DFT results

Within transition-state theory on rev-vdW-DF2//r²SCAN+rVV10, the reaction Ta(NMe2)5 → Ta(NMe2)4* + NMe2* (Ta(NMe2)5 = pentakis(dimethylamido)tantalum) at a full inhibitor layer of aniline (bound by aniline → C6H6N* + ½ H2; 2.0 per nm²) on clean tungsten (110) surface (lateral cell area 1.48 nm², under 10 Pa of gas) (remark: not checked against measurements; with estimated vibrations) is found to have a log10 of the rate constant from the adsorbed state in s⁻¹ at 250 °C of -5.3. *CF$_3$CHCHC(CF$_3$)O → *CF$_3$CCHC(CF$_3$)O + *H on theta-CuAl$_2$(001) (Al-terminated) was studied in rev-vdW-DF2 (remark: not checked against measurements; the surface itself rearranges), where its reaction energy E$_{rxn}$, non-interacting separate adsorbates equals 0.71 eV. Within scalar-relativistic MP2, an isolated Na⁰–Ru⁰ atom pair (lowest state found, referenced to the free atoms) (remark: not checked against measurements) is found to have a V(r = 1.2 Å) of 34.36 eV, a V(r = 1.3 Å) of 21.97 eV, a V(r = 1.4 Å) of 14.18 eV, a V(r = 1.5 Å) of 9.387 eV, a V(r = 1.6 Å) of 6.364 eV and a V(r = 1.8 Å) of 2.588 eV. The reaction O-H* + SiMe3(NMe2) → O-SiMe3* + HNMe2 (SiMe3(NMe2) = (dimethylamino)trimethylsilane) on OH/H-terminated Si(100)-(2×1) (one of each per dimer, all OH on the same side of the dimer row) (1.18 nm² supercell) was studied in optB88-vdW//r²SCAN+rVV10 (remark: r2SCAN+rVV10 missed its lab check on barriers), where its surface reaction barrier starting from the adsorbed state equals 0.54 eV and its apparent activation energy relative to the separated reactants equals -0.42 eV. Within r²SCAN-D4//ωB97X-D3(BJ), the gas-phase dissociative electron attachment e⁻ + AsH2(SMe) → AsH(SMe)⁻ + H (remark: not checked against measurements) is found to have a reaction threshold energy from thermochemistry at 0 K of 1.48 eV. The reaction GeH4(g) → GeH3* + H* (dissociative adsorption; GeH3 goes to the Ge atom and H to the Si atom) at the two atoms of one dimer (bare Si and bare Ge) on clean Si$_{0.75}$Ge$_{0.25}$(001)-(2×1) surface, pseudomorphically strained to Si (−1.0% strain) (2.36 nm² surface cell) was studied in HSE06-D3(BJ)//r²SCAN+rVV10 (remark: r2SCAN+rVV10 missed its lab check on barriers; one random arrangement of the alloy; other bonds change too; the product isn't quite the equation's), where its E$_a$,rev equals 2.09 eV. a Ge DB (Ge_2Si back-bonded) near SiO$_2$/relaxed Si$_{0.25}$Ge$_{0.75}$(001) (0.5 Å from interface 2 on the Si$_{0.25}$Ge$_{0.75}$ side) was studied in r²SCAN (remark: one site in one model; one charge is only metastable; the same calculation in HSE06 failed its lab check on Si and SiC), where its +1/0 CTL relative to the Si$_{0.25}$Ge$_{0.75}$ VBM equals -0.54 eV. Within scalar-relativistic MP2, an isolated pair of neutral Zn and Re atoms (lowest electronic state found, spin-unrestricted) (remark: unlike r2SCAN's) is found to have a N$_α$ − N$_β$ at R = 1.8 Å of 5. the first transition state of the Si-N bond-breaking wet-etch reaction between aqueous HCl and Si(NHSiH$_3$)$_2$F-NHSiH$_3$ (SiN_x cluster model) (3 further explicit waters, etchant at 1 mol/L, its parts already together, associative path; at this point: Si-Cl forms) was studied in B3LYP-D4/C-PCM, where its r(Si–N_leaving) equals 1.822 Å, its imaginary frequency (absolute value) equals 68 cm⁻¹, its Si···Cl distance for the bond being formed equals 2.840 Å and its angle θ between the incipient bond and the bond to the leaving group (LG) equals 83 deg. One He atom in OSG network (SiCOH) of composition Si$_{30}$C$_{10}$O$_{55}$H$_{30}$ with a third as many CH3 groups as silicon atoms (diffusion bottleneck in one simulation cell, ring of 13 Si + 13 O, center 1.6 Å from the nearest unperturbed host atom, closest contact d(He–H) = 2.15 Å) was studied in r²SCAN+rVV10 (remark: the glass is a bond-switching model), where its jump length across the barrier equals 5.1 Å, its maximum net displacement of a glass atom in the jump over the barrier equals 0.1 Å, its hopping barrier for that one jump from its shallower minimum, using coarser settings equals 0.16 eV and its single-hop migration barrier from the deeper site (coarser settings) equals 0.20 eV. Within optB88-vdW//rev-vdW-DF2, CH$_2$NH$_2$(a) → CHNH$_2$(a) + H(a) on the Al-terminated (100) face of RuAl (remark: the same calculation in rev-vdW-DF2 missed its lab check) is found to have an intrinsic activation energy of the surface step, from the adsorbed reactant of 1.66 eV. An O atom (neighbours Ga at 1.80 Å (which has 3 O), In at 2.11 Å (5 O), In at 2.11 Å (5 O); 3.14 Å from the defect) at an O vacancy (charge +1; the missing O was bonded to 3 In and 1 Ga; nearest metals Ga at 1.9 Å, In at 2.3 Å, In at 2.5 Å, In at 2.8 Å and In at 3.5 Å) in amorphous 10:1:1 indium-gallium-zinc oxide was studied in r²SCAN (remark: a learned potential made the glass; this form is never the stable one in HSE06), where its atomic s spin population ρ$_s$ in the PAW sphere equals 0.005 electrons and its p-projected spin density integrated over the atomic PAW sphere equals 0.035 electrons. An O atom (neighbours In at 2.14 Å (which has 5 O), In at 2.18 Å (5 O), In at 2.22 Å (4 O), In at 2.23 Å (5 O); 2.48 Å from the defect) at an O vacancy (charge 0; the missing O was bonded to 3 In; nearest metals In at 1.5 Å, In at 1.9 Å, In at 2.9 Å, In at 3.5 Å and In at 3.7 Å) in amorphous 4:1:1 indium-gallium-zinc oxide was studied in r²SCAN (remark: such values missed their lab check; a learned potential made the glass; the structure isn't a minimum in HSE06; the sign means little, as η is near 1), where its ¹⁷O QCC (C_Q) equals -0.96 MHz and its asymmetry parameter of the nuclear quadrupole interaction equals 0.98. Within r²SCAN, an O atom (of a hydroxyl; neighbours In at 2.14 Å (which has 6 O), In at 2.19 Å (6 O); H at 0.979 Å; 0.98 Å from the defect) at interstitial H (charge -1; as a hydroxyl; nearest metals Zn at 2.2 Å, In at 2.4 Å, In at 2.6 Å, In at 2.7 Å and Ga at 3.0 Å) in amorphous In-Ga-Zn oxide (In:Ga:Zn = 3:1:2) (remark: such values missed their lab check; a learned potential made the glass; metals trap two of the electrons, and in HSE06 such forms are almost never as stable as charge +1; the sign means little, as η is near 1) is found to have a ¹⁷O QCC (C_Q) of -5.76 MHz and an asymmetry parameter of the nuclear quadrupole interaction of 0.86. Within r²SCAN + transition-state theory with r²SCAN vibrations, a V$_\text{Si}$ center in TiSi$_2$ (#70) (a < b < c axis setting) (remark: this method missed its lab check on diffusion in compounds) is found to have a log10 of the defect diffusion coefficient along the a axis in cm²/s at 300 °C of -5.9. The reaction Hf(hfac)3* + F* → Hf vacancy + HfF(hfac)3(g) at a top Hf atom (originally bonded to 6 F) on amorphous HfOF$_2$ (a-HfOF$_2$) (1.39 nm² surface cell) was studied in RPBE//r²SCAN+rVV10 (remark: not checked against measurements; a state may be metastable; crowded by its periodic images; one site of one small amorphous model), where its ΔE$_{des}$ of the etch product equals -2.70 eV.